compound & symmetry & case & functional & remark & result \\
\hline
ordered W$_{0.5}$Mo$_{0.5}$Ru$_3$ (0001) & P$\bar{3}$m1, #164 & 8.6 Å film & r2SCAN+SOC & - & electronic density of states near the Fermi level (within about 0.2 eV) 0.966 states/eV per atom \\
La8AgGa2 & C2/m & (010) surface, 7.7 Å film & vdW-DF2 & - & electronic density of states near the Fermi level (within about 0.2 eV) 1.324 states/eV per atom \\
Y$_3$ZnGa$_2$ & - & (110)-oriented slab, about 10 Å thick & SG4 & - & electronic density of states near the Fermi level (within about 0.2 eV) 0.719 states/eV per atom \\
NiSi & - & (001)-oriented slab, about 11 Å thick, with Pt for the outermost Ni & r2SCAN & - & electronic density of states near the Fermi level (within about 0.2 eV) 0.310 states/eV per atom \\
YPdBC (100) & P4/nmm, #129 & 11.1 Å film & HSE06 & - & electronic density of states near the Fermi level (within about 0.2 eV) 0.160 states/eV per atom \\
PdNiGe (10$\bar{1}$0) & P$\bar{6}$2m, #189 & 10.8 Å film & r2SCAN & - & electronic density of states near the Fermi level (within about 0.2 eV) 0.416 states/eV per atom \\
Mg$_2$Sc$_2$Zr & - & (001)-oriented slab, about 11 Å thick (on the ordered crystal's own axes), with Ag for the outermost Mg & r2SCAN & - & electronic density of states near the Fermi level (within about 0.2 eV) 0.885 states/eV per atom \\
Sc$_2$GaSn$_3$ & - & (001)-oriented slab, about 8 Å thick (on the ordered crystal's own axes), with Al for the outermost Sn & LDA & doubtful & electronic density of states near the Fermi level (within about 0.2 eV) 1.223 states/eV per atom \\
TaNb$_2$Mo$_3$ & Cmmm, #65 & - & r2SCAN+rVV10 & - & electronic density of states near the Fermi level (within about 0.2 eV) 0.654 states/eV per atom \\
Pt$_4$Pd$_4$Bi (100) & I4/mmm, #139 & 12.7 Å film & rev-vdW-DF2 & - & electronic density of states near the Fermi level (within about 0.2 eV) 1.219 states/eV per atom \\
CaIr$_2$Sn$_2$ (110) & P4/nmm, #129 & 4.4 Å film & PBEsol & doubtful & electronic density of states near the Fermi level (within about 0.2 eV) 0.467 states/eV per atom \\
TiVFeCo & F$\bar{4}$3m, #216 & - & BEEF-vdW & - & electronic density of states near the Fermi level (within about 0.2 eV) 0.948 states/eV per atom; ⟨v$_F$⟩ 2.280 10⁵ m/s; spin polarization near the Fermi level 63.37 %; maximum spin magnetic moment on a single atom 1.116 Bohr magnetons \\